Task: estimate the rev-vdW-DF2 result for CO* → C* + O* on CO-precovered Mo(110) (12.5 CO/nm²) (slab area 1.12 × 10⁻¹⁴ cm² per cell) (remark: the barrier may be too high, as the path starts above the reactants' lowest state).
Answer: C-O distance in the transition state (breaking bond) 1.82 Å, magnitude of the transition state's imaginary frequency (rigid slab) 427 cm-1, net Bader charge on the adsorbate in the transition state -1.82 e and zero-point correction to the forward barrier -0.06 eV

Task: estimate the rev-vdW-DF2 result for dissociation of adsorbed HCHO into CH<sub>2</sub>* and O* on Al-terminated Al<sub>3</sub>Ta(110).
Answer: C-O distance in the transition state (breaking bond) 1.98 Å, magnitude of the transition state's imaginary frequency (rigid slab) 358 cm-1, net Bader charge on the adsorbate in the transition state -1.87 e and zero-point correction to the forward barrier -0.06 eV

Task: estimate the rev-vdW-DF2 result for COOH* → CO* + OH* on Ru/Si-terminated RuSi(110) with the CsCl structure.
Answer: C-O distance in the transition state (breaking bond) 1.78 Å, magnitude of the transition state's imaginary frequency (rigid slab) 260 cm-1, net Bader charge on the adsorbate in the transition state -0.51 e and zero-point correction to the forward barrier -0.09 eV

Q: What does rev-vdW-DF2 give for the surface reaction HCHO_ads → CH<sub>2</sub>_ads + O_ads on single-crystal Ir(211)?
A: The C-O distance in the transition state (breaking bond) is 2.18 Å, the magnitude of the transition state's imaginary frequency (rigid slab) is 271 cm-1, the net Bader charge on the adsorbate in the transition state is -0.59 e and the zero-point correction to the forward barrier is -0.07 eV.

Task: estimate the rev-vdW-DF2 result for the surface reaction CHC(O)CH<sub>2</sub>O_ads → CH<sub>2</sub>C(CH)O_ads + O_ads on single-crystal Cu(111).
Answer: C-O distance in the transition state (breaking bond) 2.21 Å, magnitude of the transition state's imaginary frequency (rigid slab) 289 cm-1, net Bader charge on the adsorbate in the transition state -1.64 e and zero-point correction to the forward barrier -0.08 eV

Task: estimate the rev-vdW-DF2 result for the CO(a) → C(a) + O(a) step on an Al<sub>3</sub>Ti(110) slab with Al termination.
Answer: C-O distance in the transition state (breaking bond) 1.71 Å, magnitude of the transition state's imaginary frequency (rigid slab) 384 cm-1, net Bader charge on the adsorbate in the transition state -2.93 e and zero-point correction to the forward barrier -0.06 eV

Q: What does rev-vdW-DF2 give for the surface reaction CH<sub>2</sub>CH(CH<sub>2</sub>)O_ads → CH<sub>2</sub>CHCH<sub>2</sub>_ads + O_ads on single-crystal Rh(211)?
A: The C-O distance in the transition state (breaking bond) is 1.84 Å, the magnitude of the transition state's imaginary frequency (rigid slab) is 391 cm-1, the net Bader charge on the adsorbate in the transition state is -0.71 e and the zero-point correction to the forward barrier is -0.05 eV.

Q: What does rev-vdW-DF2 give for splitting of CH<sub>2</sub>OH* into co-products CH<sub>2</sub>* and OH* on the (10-15) face of ruthenium?
A: The C-O distance in the transition state (breaking bond) is 2.07 Å, the magnitude of the transition state's imaginary frequency (rigid slab) is 336 cm-1, the net Bader charge on the adsorbate in the transition state is -0.44 e and the zero-point correction to the forward barrier is -0.10 eV.